## Ti3Nb3Ge4 (C2), Sn_Ge center (site 2 of 3), 1 in 12
PBEsol results
substitution energy: 1.48 eV

## Hf3Nb2C3N2, (110)-oriented film, about 9 Å thick (on the ordered crystal's own axes), with Ge for the outermost C
PBEsol results
electronic density of states near the Fermi level (within about 0.2 eV): 0.398 states/eV per atom

## AgC4N3 (Ima2), Hg_Ag center, 1 in 4
HSE06+D3(BJ) results
remark: doubtful: a hybrid seldom loses a moment, so this one has probably kept a false state from its start
calculated widest DOS gap near the Fermi level E_F: 2.516 eV
calculated HOMO-LUMO gap: 0.000 eV
total magnetic moment per cell: 0.000 μB
largest single-site spin moment (m_max): 0.000 μB

## tetragonal AgGaS2, Se_Ag center, 1 in 8
PBEsol results
total magnetic moment per cell: 1 μB
largest single-site spin moment (m_max): 0.256 μB